{"formula": "a-Si3N4 with 4.3 NH2/nm² and 4.3 NH/nm²", "case": "etch step (*N)3SiF + HF(g) → (*N)2SiF2 + *NH (HF breaking the Si-N back bond), at the Si atom initially bonded to one F (1.60 Å) and three N (1.73, 1.76, 1.78 Å), 1.78 Å bond cleaved, 1.16 nm² surface cell", "xc": "HSE06-D3(BJ)//r2SCAN+rVV10", "remark": "not checked against measurements; one patch of a glass that a learned potential made; one site of one small amorphous model; the surface is metastable, as it has a lower form", "adsorption energy before reaction (negative if bound) [eV]": -0.76}
{"formula": "amorphous In-Ga-Zn oxide (In:Ga:Zn = 10:1:1)", "case": "O atom (neighbours In at 2.07 Å (which has 5 O), In at 2.15 Å (6 O), In at 2.19 Å (6 O)), defect-free, quenched sample 2, 1 eV broadening, energy scale calibrated to ZnO's measured peak", "xc": "LAK with a full core hole on r2SCAN geometries", "remark": "such values missed their lab check; a learned potential made the glass", "onset of the O K-edge absorption (where the cross-section reaches 0.25 Mb) [eV]": 531.11, "centroid of the O K-edge absorption (over 528 to 548 eV) [eV]": 538.10, "peak energy of the O K-edge absorption (1st of 3 peaks) [eV]": 533.1, "peak energy of the O K-edge absorption (2nd of 3 peaks) [eV]": 539.0, "peak energy of the O K-edge absorption (3rd of 3 peaks) [eV]": 541.7}
{"formula": "Ta substituting for Cu at the (101)[010] symmetric tilt grain boundary in θ-CuAl2", "case": "1.08 solute atoms per nm²", "xc": "RPBE", "remark": "not checked against measurements; a lower structure of the clean boundary exists", "segregation energy from the same sort of site in bulk CuAl2 (negative if bound) (most stable site) [eV]": -0.41}
{"formula": "NH2/Al3Ta(110) adlayer system with Al termination", "case": "in-plane cell area 1.4 nm²", "xc": "optB88-vdW//rev-vdW-DF2", "remark": "not checked against measurements; the surface itself rearranges; at best metastable in rev-vdW-DF2; may be far too high, as forms that rebuild the surface were set aside", "mean formation energy per adsorbate (15.8 per nm², against NH3(g) and H2(g)) [eV]": -0.37}
{"formula": "polar orthorhombic (space group No. 29) ZrO2 co-substituted with Y (12.5% of cation sites) and Si (6.25% of cation sites) plus compensating O-site vacancies (3.12% of O sites)", "case": "zero stress, one Zr26Y4Si2O62 SQS supercell, coherent switching, oxygen moving across the cation planes, Pbcm pathway", "xc": "r2SCAN+rVV10", "volume per cation site (at the transition state) [Å³]": 33.78, "calculated band gap (at the transition state) [eV]": 3.84}
{"formula": "Si", "case": "substitutional Au impurity", "xc": "HSE06", "remark": "unreliable, as a larger cell changes the relaxation energy greatly", "mean phonon energy (hole capture at charge -1) [meV]": 38}
{"formula": "Pca2_1 HfO2:Sc with 6.25% Sc on the cation sublattice and 1.56% compensating plus 1.56% uncompensated V_O on the O sublattice", "case": "unstressed, one Hf30Sc2O62 SQS, +P to −P along the lowest unconstrained path located, 32 f.u. switched", "xc": "HSE06 on r2SCAN+rVV10 geometries", "remark": "not checked against measurements; a path that begins at a vacancy wasn't tried", "switching barrier [meV per formula unit]": 62.1}
{"formula": "polar orthorhombic ZrO2 (space group 29) with cation-site Zn at 3.12% and compensating O vacancies on 1.56% of the O sublattice", "case": "(111) film, biaxial strain ε = +2%, one quasi-random cation arrangement in a Zr31ZnO63 cell", "xc": "r2SCAN+rVV10", "remark": "not checked against measurements", "calculated band gap (counting any defect levels) [eV]": 3.87}
{"formula": "bare NiAl (110) substrate", "case": "surface Ni atom (bonded to 6 Al and 4 Ni, and to 2 C of the adsorbate; 0.1 Å above the adsorbate-free surface's top heavy atom; one of 2 alike) beside intact adsorbed CpH, at a coverage of 1.08/nm²", "xc": "RPBE ΔSCF on r2SCAN+rVV10 geometries", "remark": "its lab check passed, but had no case like this", "core-level Ni 2p3/2 binding energy (from the Fermi level, calibrated to one measured line) [eV]": 853.00, "core-level Ni 2p3/2 binding-energy shift (relative to the substrate's own line) [eV]": 0.13}
{"formula": "the gas-phase dissociative ionization e⁻ + Mo(MeCp)2 → Mo(MeCp)⁺ + MeCp + 2 e⁻", "xc": "r2SCAN-D4//ωB97X-D3(BJ)", "remark": "not checked against measurements", "thermochemical threshold energy at 0 K [eV]": 10.86}
{"formula": "amorphous oxide of In and Ga in the atomic ratio 3:1", "case": "O atom (bonded to 3 In; to 4 In without the defect; 3.50 Å from the defect) at an O vacancy (charge +2; the missing O was bonded to 2 In and 1 Ga; nearest metals In at 2.4 Å, In at 2.5 Å, Ga at 3.0 Å, In at 3.2 Å and Ga at 3.4 Å)", "xc": "r2SCAN", "remark": "such values missed their lab check; a learned potential made the glass", "quadrupole coupling C_Q of ¹⁷O [MHz]": 2.78, "field-gradient asymmetry η": 0.38}
{"formula": "indium nitride InN", "case": "In vacancy, N_defect = 1e20 cm^-3, charge state -3, free-carrier scattering omitted", "xc": "HSE06 (partly with r2SCAN force constants) + T-matrix and Boltzmann transport", "remark": "the same calculation in r2SCAN missed its lab check on dopants that give free carriers; the defect's scattering is probably a little low; a lower structure may have been missed; this charge state may not be the stable one", "mean phonon-defect scattering rate (0.5 THz) [ns⁻¹]": 0.13, "mean phonon-defect scattering rate (1 THz) [ns⁻¹]": 2.1, "mean phonon-defect scattering rate (1.5 THz) [ns⁻¹]": 12, "mean phonon-defect scattering rate (2 THz) [ns⁻¹]": 47, "mean phonon-defect scattering rate (3 THz) [ns⁻¹]": 100, "mean phonon-defect scattering rate (4 THz) [ns⁻¹]": 110}
{"formula": "a-In–Ga–Zn–O with cation ratio In:Ga:Zn = 1:3:6", "case": "O atom (bonded to 3 Ga; 3.78 Å from the defect) at interstitial H (charge -1; as a hydroxyl; nearest metals Zn at 2.5 Å, Zn at 2.5 Å, Zn at 2.6 Å, Zn at 2.8 Å and Zn at 3.0 Å)", "xc": "r2SCAN", "remark": "such values missed their lab check; a learned potential made the glass; it may ionize in a larger cell; metals trap two of the electrons, and in HSE06 such forms are almost never as stable as charge +1", "quadrupole coupling C_Q of ¹⁷O [MHz]": 5.75, "field-gradient asymmetry η": 0.35}
{"formula": "HfO2:Gd,Ti (P21/c monoclinic), Gd on 6.25% and Ti on 3.12% of cation sites, compensating vacancies on 1.56% of O sites", "case": "σ = 0, single SQS configuration, Hf29Gd2TiO63", "xc": "r2SCAN+rVV10", "effective coordination number of O": 3.4, "mean bond length of O [Å]": 2.125}
{"formula": "gas-phase dissociative electron attachment e⁻ + NsBu2 → CH3CH2CH(CH3)N⁻ + CH3CHCH2CH3", "case": "parent molecule: di-sec-butylaminyl radical", "xc": "ωB97M-V//ωB97X-D3(BJ)", "remark": "not checked against measurements", "thermochemical threshold energy at 0 K [eV]": 2.84}
{"formula": "Al(N(CH3)2)Cp adsorbed on Al-terminated RuAl(100)", "xc": "rev-vdW-DF2", "longest C-C bond length within the adsorbate [Å]": 1.46}
{"formula": "amorphous Ga-Zn oxide (Ga:Zn = 1:2)", "case": "O atom (neighbours Ga at 1.83 Å (which has 3 O), Zn at 2.00 Å (4 O), Zn at 2.07 Å (4 O), Ga at 2.13 Å (5 O); 2.98 Å from the defect) at an O vacancy (charge +1; the missing O was bonded to 2 Ga and 1 Zn; nearest metals Ga at 1.7 Å, Ga at 1.7 Å, Zn at 2.2 Å, Zn at 2.7 Å and Zn at 3.6 Å)", "xc": "r2SCAN", "remark": "not checked against measurements; a learned potential made the glass; this form is never the stable one in HSE06", "isotropic ¹⁷O hyperfine coupling [MHz]": -27.8, "principal ¹⁷O hyperfine value (smallest in size) [MHz]": -13.2, "principal ¹⁷O hyperfine value (middle in size) [MHz]": -13.6, "principal ¹⁷O hyperfine value (largest in size) [MHz]": -56.7}
{"formula": "amorphous oxide of In and Zn in the atomic ratio 1:3", "case": "O atom (bonded to 1 In and 4 Zn; 3.98 Å from the defect) at an O vacancy holding one H (charge +1; as H on metal; the missing O was bonded to 1 In and 3 Zn; nearest metals Zn at 1.9 Å, Zn at 2.0 Å, In at 2.3 Å, Zn at 2.4 Å and Zn at 3.1 Å)", "xc": "LAK on r2SCAN geometries", "remark": "such values missed their lab check; a learned potential made the glass; the sign means little, as η is near 1", "quadrupole coupling C_Q of ¹⁷O [MHz]": 1.51}
{"formula": "a-In–Ga–Zn–O with cation ratio In:Ga:Zn = 1:1:2", "case": "O atom (bonded to 1 Ga and 3 Zn; 3.21 Å from the defect) at an O vacancy holding two H (charge +2; as one H on metal and a hydroxyl; the missing O was bonded to 3 In and 1 Zn; nearest metals Zn at 1.9 Å, In at 2.0 Å, In at 2.3 Å, In at 2.9 Å and Zn at 3.7 Å)", "xc": "r2SCAN", "remark": "such values missed their lab check; a learned potential made the glass; the sign means little, as η is near 1", "quadrupole coupling C_Q of ¹⁷O [MHz]": -2.26, "field-gradient asymmetry η": 0.97}
{"formula": "gas-phase reaction Ta(NEt)(OH)3 → Ta(NEt)(OH)2 + OH", "xc": "a collision-limit estimate on PBE0-D3(BJ)", "remark": "not checked against measurements", "log10 of an upper bound on the high-pressure rate constant in s⁻¹ (200 °C)": -37.5, "log10 of an upper bound on the high-pressure rate constant in s⁻¹ (300 °C)": -27.7, "log10 of an upper bound on the high-pressure rate constant in s⁻¹ (400 °C)": -20.9}
{"formula": "clean (111) surface of iridium", "case": "surface Ir atom (bonded to 9 Ir, and to C of the adsorbate; 0.1 Å above the adsorbate-free surface's top heavy atom) beside intact adsorbed Ru(EtCp)2, at a coverage of 0.98/nm²", "xc": "r2SCAN ΔSCF on r2SCAN+rVV10 geometries", "remark": "its lab check passed, but had no case like this; partly dissociated, with a bond stretched by over 18%; at best metastable, as a reacted form is lower", "core-level Ir 4f7/2 binding energy (from the Fermi level, calibrated to one measured line) [eV]": 60.67, "core-level Ir 4f7/2 binding-energy shift (relative to the substrate's own line) [eV]": -0.14, "initial-state part of the Ir 4f7/2 shift (relative to the substrate's own line) [eV]": -0.31, "final-state (screening) part of the Ir 4f7/2 shift (relative to the substrate's own line) [eV]": 0.17}
{"formula": "Σ59 (7-13) symmetric [11-2] tilt boundary in fcc gold", "xc": "r2SCAN", "remark": "a lower structure may exist", "shortest Au-Au distance [Å]": 2.69}
{"formula": "gas-phase dissociative ionization e⁻ + Hguan → guan + H⁺ + 2 e⁻", "case": "parent molecule: N,N'-diisopropyl-N'',N''-dimethylguanidine, guan: the neutral radical of the N,N'-diisopropyl-2-dimethylamidoguanidinato ligand", "xc": "B2GP-PLYP-D3(BJ)//ωB97X-D3(BJ)", "remark": "this method's mean absolute error is over its lab check's limit", "thermochemical threshold energy at 0 K [eV]": 17.73}
{"formula": "bare molybdenum(110)", "case": "reaction Ru(EtCp)2 → C14H17Ru* + H* (by C-H scission; Ru(EtCp)2 = bis(ethylcyclopentadienyl)ruthenium) at a full inhibitor layer of butanal (bound by butanal → C4H7O* + ½ H2; 5.9 per nm²), A = 1.54 nm² per cell", "xc": "r2SCAN+rVV10", "remark": "the inhibitors move aside, over an unknown barrier", "Bader charge of the reacting Mo atom at the transition state [e]": 0.28, "Bader charge of the reacting C atom at the transition state [e]": -0.23, "Bader charge of the reacting H atom at the transition state [e]": -0.19}